Relaxed structures from a DFT study of the reaction O-GaMe2* + AcOH → O-GaMe(OAc)* + CH4 (co-reactant's ligand exchange; following O-H* + GaMe3 → O-GaMe2* + CH4; the grafted Ga is bonded to one O and one OH of the surface) on α-cristobalite SiO2(101) with 4.9 single silanols per nm²

They can include metastable forms, forms that only their symmetry keeps from distorting, and reference structures, such as a clean host or a free molecule. Many lattices were held, and may come from another functional. Learned potentials proposed many of the starting structures, and made any amorphous part.

A slab (3 C, 1 Ga, 21 H, 66 O and 32 Si atoms), relaxed in r2SCAN+rVV10 with the first 40 atoms held:
123
Lattice="12.8567 0 0 -2.0524 12.6918 0 0 0 25" pbc="T T F"
H 7.08 2.814 6
H 3.353 5.987 6
H -0.375 9.16 6
H 8.755 12.333 6
H 1.73 0.184 6.474
H 10.859 3.357 6.474
H 7.132 6.53 6.474
H 3.405 9.703 6.474
O 5.86 1.102 7.332
O 2.133 4.275 7.332
O 11.262 7.448 7.332
O 7.535 10.621 7.332
Si 6.589 2.542 7.355
Si 2.862 5.715 7.355
Si -0.866 8.888 7.355
Si 8.264 12.061 7.355
Si 2.254 0.295 7.843
O 9.267 0.518 7.774
Si 11.383 3.467 7.843
O 5.539 3.691 7.774
Si 7.656 6.64 7.843
O 1.812 6.864 7.774
Si 3.929 9.813 7.843
O 10.941 10.037 7.774
O 0 2.816 7.898
O 9.129 5.989 7.898
O 5.402 9.162 7.898
O 1.675 12.335 7.898
Si 5.232 0.017 8.345
O 2.383 1.84 8.29
Si 1.505 3.19 8.345
O 11.512 5.013 8.29
Si 10.634 6.363 8.345
O 7.785 8.186 8.29
Si 6.907 9.536 8.345
O 4.058 11.358 8.29
O 7.806 2.577 8.414
O 4.078 5.75 8.414
O 0.351 8.923 8.414
O 9.481 12.096 8.414
Si 5.38 4.894 8.848
Si 9.106 1.719 8.855
O 10.408 2.675 8.865
O 6.681 5.851 8.865
Si 1.651 8.065 8.854
O 2.954 9.021 8.865
Si 10.778 11.237 8.853
O -0.774 12.192 8.866
O 5.23 0.643 9.834
O 1.529 3.826 9.827
O 10.662 7.009 9.821
O 6.926 10.193 9.818
O 5.197 4.315 10.343
O 10.556 10.658 10.344
O 8.92 1.152 10.36
O 1.468 7.483 10.351
O 0.071 2.154 11.237
O 9.207 5.335 11.222
O 5.435 8.547 11.207
Si 4.556 0.429 11.285
Si 0.849 3.577 11.263
Si 9.984 6.758 11.257
Si 6.243 9.951 11.252
O 1.713 11.712 11.297
O 3.572 1.67 11.61
O -0.177 4.786 11.581
O 8.954 7.958 11.585
O 5.234 11.164 11.597
Si 9.392 1.362 11.898
Si 5.672 4.558 11.872
Si 1.928 7.706 11.89
Si 11.054 10.847 11.876
O 7.136 3.94 12.143
O -0.339 10.213 12.072
O 10.861 0.752 12.155
O 5.802 6.131 12.214
O 3.405 7.101 12.153
O 9.506 2.927 12.282
Si 4.952 7.495 12.35
O 2.04 9.268 12.266
O -1.682 12.413 12.26
O 5.738 0.469 12.398
Si 12.417 1.11 12.377
O 1.993 3.611 12.406
Si 8.684 4.313 12.374
O 11.139 6.778 12.39
O 7.4 9.949 12.384
Si 1.188 10.642 12.416
Si -0.396 5.906 12.734
Si 8.721 9.079 12.733
Si 4.998 12.292 12.736
O 8.334 0.577 12.843
Si 3.347 2.794 12.76
O 4.604 3.811 12.825
O 0.877 6.901 12.828
O 9.994 10.069 12.83
O -0.19 1.799 13.837
O 8.917 5.024 13.826
O 5.221 8.18 13.809
O 1.358 11.277 13.866
O -0.742 5.169 14.147
H 6.14 8.143 14.117
O 8.352 8.343 14.143
H 0.714 1.719 14.176
O 3.051 2.128 14.206
H 9.825 4.983 14.161
O 4.652 11.545 14.16
H -0.39 4.279 14.273
H 8.707 7.456 14.28
H 5.047 10.67 14.281
H 3.74 1.562 14.603
Ga 2.413 11.186 15.323
H 3.635 8.961 15.452
O 4.609 0.42 15.786
C 3.313 9.71 16.175
C 3.667 0.307 16.673
H 4.186 10.077 16.721
H 2.907 2.273 16.791
O 1.073 11.877 16.804
H 2.623 9.256 16.888
C 3.272 1.5 17.471
H 4.152 1.907 17.974
H 2.504 1.24 18.195

A slab (3 C, 1 Ga, 21 H, 66 O and 32 Si atoms), relaxed in r2SCAN+rVV10 with the first 40 atoms held:
123
Lattice="12.8567 0 0 -2.0524 12.6918 0 0 0 25" pbc="T T F"
H 7.08 2.814 6
H 3.353 5.987 6
H -0.375 9.16 6
H 8.755 12.333 6
H 1.73 0.184 6.474
H 10.859 3.357 6.474
H 7.132 6.53 6.474
H 3.405 9.703 6.474
O 5.86 1.102 7.332
O 2.133 4.275 7.332
O 11.262 7.448 7.332
O 7.535 10.621 7.332
Si 6.589 2.542 7.355
Si 2.862 5.715 7.355
Si -0.866 8.888 7.355
Si 8.264 12.061 7.355
Si 2.254 0.295 7.843
O 9.267 0.518 7.774
Si 11.383 3.467 7.843
O 5.539 3.691 7.774
Si 7.656 6.64 7.843
O 1.812 6.864 7.774
Si 3.929 9.813 7.843
O 10.941 10.037 7.774
O 0 2.816 7.898
O 9.129 5.989 7.898
O 5.402 9.162 7.898
O 1.675 12.335 7.898
Si 5.232 0.017 8.345
O 2.383 1.84 8.29
Si 1.505 3.19 8.345
O 11.512 5.013 8.29
Si 10.634 6.363 8.345
O 7.785 8.186 8.29
Si 6.907 9.536 8.345
O 4.058 11.358 8.29
O 7.806 2.577 8.414
O 4.078 5.75 8.414
O 0.351 8.923 8.414
O 9.481 12.096 8.414
Si 9.104 1.719 8.855
O 10.408 2.674 8.866
Si 5.377 4.89 8.853
O 6.681 5.846 8.866
Si 1.653 8.068 8.86
O 2.957 9.02 8.864
Si 10.779 11.239 8.854
O -0.774 12.193 8.866
O 5.27 0.663 9.819
O 1.525 3.83 9.824
O 10.658 6.994 9.829
O 6.922 10.183 9.821
O 5.17 4.306 10.347
O 8.905 1.152 10.358
O 1.475 7.531 10.377
O 10.559 10.675 10.351
Si 4.566 0.405 11.242
O 0.036 2.175 11.227
O 9.176 5.336 11.236
O 5.462 8.504 11.217
O 1.728 11.683 11.188
Si 0.84 3.584 11.258
Si 9.971 6.75 11.263
Si 6.242 9.925 11.255
O 3.544 1.621 11.542
O -0.164 4.808 11.583
O 8.957 7.965 11.586
O 5.213 11.124 11.594
Si 9.357 1.356 11.902
Si 5.622 4.515 11.888
Si 1.915 7.76 11.924
Si 11.039 10.88 11.886
O 7.1 3.921 12.144
O -0.345 10.274 12.101
O 10.832 0.759 12.159
O 3.386 7.16 12.21
O 9.467 2.921 12.294
O 5.728 6.081 12.258
O 2.002 9.315 12.341
O -1.707 12.448 12.273
O 5.719 0.435 12.382
Si 12.38 1.14 12.376
O 1.992 3.589 12.395
Si 8.644 4.307 12.38
O 11.121 6.762 12.404
Si 4.952 7.49 12.387
O 7.403 9.952 12.382
Si 1.185 10.717 12.391
Si 3.312 2.707 12.722
Si -0.397 5.916 12.743
Si 8.723 9.086 12.735
Si 4.978 12.25 12.734
O 8.302 0.553 12.836
O 4.573 3.717 12.832
O 0.855 6.939 12.844
O 9.99 10.085 12.834
O -0.236 1.853 13.826
O 8.863 5.017 13.835
O 5.274 8.18 13.824
O 1.399 11.529 13.758
H 3.18 0.958 14.081
O 2.987 1.91 14.107
H 6.201 8.155 14.11
O 8.365 8.347 14.145
H 0.672 1.8 14.162
H -0.414 4.251 14.24
H 9.761 4.961 14.191
O -0.697 5.171 14.161
H 4.894 10.576 14.243
O 4.637 11.507 14.156
H 8.714 7.457 14.279
H 1.64 7.114 15.31
Ga 2.369 11.319 15.297
O 3.121 9.52 15.356
H 5.19 0.976 15.794
C 2.073 9.064 15.95
C 1.963 7.609 16.233
O 1.161 9.888 16.231
C 4.847 0.142 16.408
H 2.938 7.2 16.501
H 3.965 0.454 16.97
H 1.222 7.421 17.007
H 3.586 12.563 17.108

A slab (3 C, 1 Ga, 21 H, 66 O and 32 Si atoms), relaxed in r2SCAN+rVV10 with the first 40 atoms held:
123
Lattice="12.8567 0 0 -2.0524 12.6918 0 0 0 25" pbc="T T F"
H 7.08 2.814 6
H 3.353 5.987 6
H -0.375 9.16 6
H 8.755 12.333 6
H 1.73 0.184 6.474
H 10.859 3.357 6.474
H 7.132 6.53 6.474
H 3.405 9.703 6.474
O 5.86 1.102 7.332
O 2.133 4.275 7.332
O 11.262 7.448 7.332
O 7.535 10.621 7.332
Si 6.589 2.542 7.355
Si 2.862 5.715 7.355
Si -0.866 8.888 7.355
Si 8.264 12.061 7.355
Si 2.254 0.294 7.843
O 9.266 0.518 7.774
Si 11.383 3.467 7.843
O 5.539 3.691 7.774
Si 7.656 6.64 7.843
O 1.812 6.864 7.774
Si 3.929 9.813 7.843
O 10.942 10.037 7.774
O 0 2.816 7.898
O 9.129 5.989 7.898
O 5.402 9.162 7.898
O 1.675 12.335 7.898
Si 5.232 0.017 8.345
O 2.383 1.84 8.29
Si 1.505 3.19 8.345
O 11.512 5.013 8.29
Si 10.634 6.363 8.345
O 7.785 8.186 8.29
Si 6.907 9.536 8.345
O 4.058 11.358 8.29
O 7.806 2.577 8.414
O 4.078 5.75 8.414
O 0.351 8.923 8.414
O 9.48 12.096 8.414
Si 9.108 1.721 8.85
O 10.409 2.677 8.866
Si 5.378 4.891 8.854
O 6.68 5.849 8.866
Si 1.649 8.064 8.852
O 2.955 9.018 8.867
Si 10.783 11.238 8.856
O -0.775 12.197 8.865
O 5.231 0.683 9.814
O 1.534 3.846 9.815
O 10.662 7.007 9.823
O 6.894 10.169 9.834
O 1.442 7.47 10.339
O 8.935 1.146 10.353
O 5.192 4.307 10.352
O 10.608 10.662 10.357
O 0.093 2.169 11.223
O 9.176 5.366 11.232
O 1.765 11.681 11.221
Si 4.564 0.423 11.258
Si 0.861 3.596 11.253
Si 9.983 6.773 11.261
O 5.486 8.51 11.312
Si 6.265 9.927 11.299
O 3.544 1.616 11.635
O -0.172 4.794 11.58
O 8.98 7.992 11.59
O 5.234 11.125 11.668
Si 9.431 1.384 11.878
Si 5.669 4.515 11.886
Si 1.93 7.678 11.87
Si -1.752 10.871 11.89
O 10.893 0.769 12.147
O 7.142 3.905 12.141
O 3.395 7.038 12.094
O -0.282 10.262 12.136
O 9.54 2.951 12.242
O 2.077 9.241 12.231
O 5.766 0.472 12.347
O 5.783 6.078 12.268
O -1.645 12.441 12.257
Si 12.448 1.133 12.374
O 2.021 3.634 12.378
Si 8.684 4.315 12.369
O 11.136 6.773 12.397
Si 4.924 7.441 12.402
O 7.452 9.981 12.394
Si 1.274 10.642 12.384
Si -0.396 5.908 12.738
Si 5.039 12.327 12.721
O 8.369 0.609 12.827
Si 3.324 2.759 12.77
O 4.628 3.722 12.843
O 0.874 6.906 12.829
Si 8.768 9.108 12.751
O 10.047 10.094 12.84
O -0.162 1.829 13.829
O 8.908 4.991 13.837
O 1.595 11.308 13.8
O 5.04 8.06 13.898
H 0.75 1.786 14.158
O 2.94 2.124 14.209
H 9.818 4.957 14.168
O -0.74 5.169 14.15
H 5.929 8.257 14.222
O 8.43 8.381 14.166
O 4.753 11.702 14.226
H -0.372 4.287 14.287
H 8.75 7.48 14.291
H 3.547 1.501 14.657
Ga 2.918 11.36 15.029
H 5.011 12.383 14.999
O 4.796 0.537 15.523
H 5.465 3.232 15.467
C 5.826 1.215 15.948
O 6.98 0.75 15.965
H 3.478 9.117 15.971
C 5.558 2.621 16.373
C 3.171 10.061 16.427
H 4.614 2.696 16.913
H 6.387 3.001 16.966
H 2.245 9.906 16.982
H 3.952 10.394 17.112

A slab (3 C, 1 Ga, 21 H, 66 O and 32 Si atoms), relaxed in r2SCAN+rVV10 with the first 40 atoms held:
123
Lattice="12.8567 0 0 -2.0524 12.6918 0 0 0 25" pbc="T T F"
H 7.08 2.814 6
H 3.353 5.987 6
H -0.375 9.16 6
H 8.755 12.333 6
H 1.73 0.184 6.474
H 10.859 3.357 6.474
H 7.132 6.53 6.474
H 3.405 9.703 6.474
O 5.86 1.102 7.332
O 2.133 4.275 7.332
O 11.262 7.448 7.332
O 7.535 10.621 7.332
Si 6.589 2.542 7.355
Si 2.862 5.715 7.355
Si -0.866 8.888 7.355
Si 8.264 12.061 7.355
Si 2.254 0.295 7.843
O 9.267 0.518 7.774
Si 11.383 3.467 7.843
O 5.539 3.691 7.774
Si 7.656 6.64 7.843
O 1.812 6.864 7.774
Si 3.929 9.813 7.843
O 10.941 10.037 7.774
O 0 2.816 7.898
O 9.129 5.989 7.898
O 5.402 9.162 7.898
O 1.675 12.335 7.898
Si 5.232 0.017 8.345
O 2.383 1.84 8.29
Si 1.505 3.19 8.345
O 11.512 5.013 8.29
Si 10.634 6.363 8.345
O 7.785 8.186 8.29
Si 6.907 9.536 8.345
O 4.058 11.358 8.29
O 7.806 2.577 8.414
O 4.078 5.75 8.414
O 0.351 8.923 8.414
O 9.481 12.096 8.414
Si 9.102 1.72 8.846
Si 5.38 4.894 8.849
O 10.409 2.671 8.867
O 6.682 5.849 8.866
Si 1.649 8.066 8.859
O 2.957 9.016 8.866
Si 10.777 11.239 8.851
O -0.773 12.19 8.868
O 5.261 0.638 9.835
O 1.562 3.799 9.84
O 10.676 7.004 9.823
O 6.931 10.172 9.828
O 8.86 1.151 10.336
O 5.203 4.32 10.35
O 10.539 10.674 10.346
O 1.445 7.506 10.364
O 0.09 2.106 11.206
O 9.247 5.296 11.206
O 5.498 8.485 11.235
O 1.795 11.608 11.222
Si 4.62 0.335 11.285
Si 0.898 3.507 11.278
Si 10.022 6.718 11.263
Si 6.279 9.905 11.275
O 3.584 1.532 11.641
O -0.115 4.717 11.619
O 8.989 7.905 11.621
O 5.26 11.1 11.641
Si 9.393 1.331 11.851
Si 5.698 4.527 11.876
Si 1.924 7.686 11.905
Si 11.06 10.841 11.869
O 10.856 0.67 11.987
O -0.328 10.21 12.021
O 7.17 3.916 12.124
O 3.406 7.072 12.1
Si 12.376 1.084 12.333
O 9.55 2.889 12.257
O 5.791 6.085 12.284
O 2.021 9.232 12.35
O -1.69 12.393 12.317
O 5.782 0.37 12.41
O 2.042 3.471 12.43
Si 8.724 4.272 12.356
O 11.182 6.716 12.389
Si 4.944 7.46 12.369
O 7.451 9.902 12.391
Si 1.196 10.629 12.385
O 8.366 0.573 12.837
Si 3.416 2.684 12.754
O 4.653 3.723 12.818
Si -0.36 5.845 12.756
O 0.905 6.846 12.847
Si 8.766 9.04 12.754
O 10.036 10.04 12.843
Si 5.07 12.233 12.789
O 12.503 1.827 13.773
O 8.954 4.975 13.813
O 5.107 8.153 13.836
O 1.37 11.365 13.78
H 9.865 4.942 14.142
O 3.319 1.964 14.232
H -0.422 4.185 14.246
O -0.718 5.103 14.163
H 6.01 8.237 14.17
O 8.453 8.334 14.19
H 8.723 7.412 14.287
H 4.579 10.679 14.302
O 4.956 11.565 14.261
H 0.195 1.336 14.424
H 3.926 2.329 14.884
O 1.17 0.198 15.268
Ga 1.002 12.244 15.291
H 9.504 12.213 15.393
H 9.885 10.486 15.683
C -1.294 11.772 15.773
H 5.303 0.396 16.015
C 10.112 11.515 15.967
O -0.408 10.936 16.083
C 4.377 0.172 16.548
H 9.877 11.626 17.03
H 4.03 1.055 17.088
H 2.53 12.075 17.275
